Simulation summary

compound; space group; system; functional; remark; result
Ga4Sb3As; P-43m, No. 215; -; HSE06, on the structure from r²SCAN+rVV10, of the electrons alone, at long wavelengths; -; "Δn (HSE06) 0.000; n (HSE06) 3.650"
CuAuWTe4; P-42c; temperature: 300; Boltzmann equation in r²SCAN; -; "average lattice thermal conductivity at 300 K from the Boltzmann transport equation with r2SCAN 1.65 W/(m·K); minimum over directions of the lattice thermal conductivity κ_l at 300 K from r2SCAN Boltzmann transport 1.38 W/(m·K); lattice thermal conductivity anisotropy ratio κ_max/κ_min at 300 K (BTE, r2SCAN) 1.57; mean fractional phonon linewidth at T = 300 K from r²SCAN Boltzmann transport calculations 2.05 %; wave-like tunneling fraction of the lattice thermal conductivity at 300 K from the Boltzmann transport equation with r2SCAN 3.43 %"
FeOF; Pmn21; temperature: 300, grain: 50; r²SCAN+U; without scattering by spins; "maximum directional κ_L at 300 K from the r2SCAN+U phonon Boltzmann transport equation 9.63 W/(m·K); directionally averaged isotopically pure lattice thermal conductivity κ_lat at 300 K from the Boltzmann transport equation with r²SCAN+U 7.39 W/(m·K); r2SCAN+U phonon thermal conductivity in the a direction at 300 K from Boltzmann transport theory 9.63 W/(m·K); r2SCAN+U phonon thermal conductivity in the b direction at 300 K from the Boltzmann transport equation 5.63 W/(m·K); lattice thermal conductivity along the c axis at 300 K (BTE, r2SCAN+U) 6.87 W/(m·K)"
Sr3Ca2Pt4Zn2P6; P-3m1, No. 164; -; r²SCAN, from the Fermi surface; -; direction-averaged plasma frequency 4.40 eV